Simulation summary

formula & symmetry & case & functional & remark & result & lab value \\
\hline
copper & Fm-3m & decohesion at a (111) layer of manganese atoms substituting for copper, Mn sheet density 18.09 nm⁻² (1 per primitive in-plane cell), no net charge, cleaved between atomic layers 2.06 Å apart, then relaxed with Mn on the surface & r2SCAN meta-GGA & - & workfunction (of the face with Mn) 4.25 eV & - \\
cobalt metal(20-21) surface & P6₃/mmc & vicinal, unreconstructed, terrace plane: (10-10), terrace termination: short d_12, edge termination: lowest PBEsol energy, min. CN: 8 (Co) & RPBE on rescaled PBEsol geometries & not checked against measurements & workfunction 4.54 eV & Co (phase not stated): work function 5 eV (typical literature value) \\
Cu₃Sn(010) surface & Pmmn & D0a structure, axes b < c < a, 17.1 Å slab, relaxed in the 1×1 cell, cut between atomic planes 2.14 Å apart, with Cu and Sn outermost on both sides & r2SCAN meta-GGA & - & workfunction 4.62 eV & - \\
Mo & Im-3m & cleavage through a sheet of interstitial B in the (100) plane, 2.52 B per nm² or 1 per 4 primitive cells of the plane, neutral cell, cut between atomic planes 1.58 Å apart, with B on the relaxed surface after cleaving & r2SCAN meta-GGA & r2SCAN probably overstates the clean faces' magnetism & workfunction (of the face with B) 4.35 eV & - \\
W & Im-3m & (533) surface, unreconstructed, vicinal to (211) & GGA-PBEsol & not checked against measurements & workfunction 4.32 eV & W (bcc, Im-3m): work function 4.55 eV \\
moly disilicide & I4/mmm & decohesion at a (001) layer of nitrogen atoms substituting for silicon, C11b structure, 2.44 N per nm² or 1 per 4 primitive cells of the plane, charge-neutral cell, cleaved between atomic planes 1.33 Å apart, Si-terminated on both sides, N at the relaxed surface after cleavage & r2SCAN meta-GGA & - & workfunction (of the face with N) 4.71 eV & - \\
elemental rhodium & Fm-3m & (13 11 -1) surface plane, unreconstructed (110) vicinal & GGA-PBEsol & not checked against measurements & workfunction 4.69 eV & - \\
titanium(III) nitride(331) surface & Fm-3m & unreconstructed, vicinal to Ti-terminated (111), second-lowest-energy step-edge termination (PBEsol, midway chemical potentials), least-coordinated atom Ti with 2 neighbours, deficit of 0.33 N atoms per period relative to bulk and terraces & LDA on rescaled PBEsol geometries & not checked against measurements & workfunction 3.92 eV & TiN (Fm-3m): work function 3.9 eV (device electrode) \\
zinc monosulfide(0001) surface & P6₃mc & wurtzite structure, slab thickness 18.8 Å, relaxed in a (1×1) cell, cut at an interplanar gap of 2.34 Å, one Zn-terminated and one S-terminated surface & r2SCAN meta-GGA & may depend on the slab's thickness & workfunction (on the side cut with Zn outermost) 2.98 eV; workfunction (on the side cut with S outermost) 7.49 eV & - \\
lead monotelluride(111) surface & Fm-3m & relaxed 1×1 slab, thickness 18.9 Å, interlayer spacing at the cut 1.89 Å, one side Te-terminated and the other Pb-terminated & r2SCAN meta-GGA & may depend on the slab's thickness & workfunction (on the side cut with Te outermost) 5.75 eV; workfunction (on the side cut with Pb outermost) 3.08 eV & - \\
gold & Fm-3m & decohesion at a (111) layer of nickel atoms substituting for gold, nickel sheet concentration 3.39/nm², equivalent to 1 in every 4 primitive planar cells, neutral supercell, split at an interlayer distance of 2.38 Å and then relaxed, Ni on the exposed face & r2SCAN meta-GGA & - & workfunction (of the face with Ni) 4.98 eV & - \\